DFT results

Formula & Space group & Case & Functional & Result \\
\hline
RbTaSCl$_{4}$ & No. 5 & (010) biaxial strain, ε = +1% & DFT (PBEsol) & volume 28.0 Å^3/atom \\
Pd$_{2}$In$_{3}$ intermetallic & No. 164 & (0001) biaxial strain, ε = -2.4% & TM & mean density of states in a window of roughly ±0.2 eV centred on E$_{F}$ 0.267 states/eV per atom \\
Ga$_{3}$BN$_{4}$ & No. 215 & - & DFT (PBEsol) & B$_{0}$ 224 GPa \\
Co$_{3}$NiSi$_{8}$ (cobalt nickel silicide) & No. 221 & under biaxial strain of +4.5% in the (110) plane, other dimensions fixed & r²SCAN+rVV10 & mean density of states in a window of roughly ±0.4 eV centred on E$_{F}$ 0.310 states/eV per atom; ΔE vs. the undeformed cell 62.95 meV per atom; avg. in-plane stress (+ = tension) 16.07 GPa \\